* gaseous TeCl(OMe), name: chloro(methoxo)tellurium: binary-encounter-Bethe (BEB) theory on G0W0 levels//ωB97X-D3(BJ) (remark: not checked against measurements) electron energy at the peak of the ionization cross section 68 eV
* gaseous GaCl3(NCMe), name: (acetonitrile)trichlorogallium: binary-encounter-Bethe (BEB) theory on G0W0 levels//ωB97X-D3(BJ) (remark: not checked against measurements) electron energy at the peak of the ionization cross section 72 eV
* gaseous Si(tBu)F3, name: (tert-butyl)trifluorosilane: binary-encounter-Bethe (BEB) theory on G0W0 levels//ωB97X-D3(BJ) (remark: not checked against measurements) electron energy at the peak of the ionization cross section 88 eV
* gaseous GeCl(NH2), name: amidochlorogermanium: binary-encounter-Bethe (BEB) theory on G0W0 levels//ωB97X-D3(BJ) (remark: not checked against measurements) electron energy at the peak of the ionization cross section 65 eV